Simulation summary

rhombohedral BaNiGe2 (space group R-3m) by MACE-MPA-0 (machine-learned potential) -> bulk modulus 62 GPa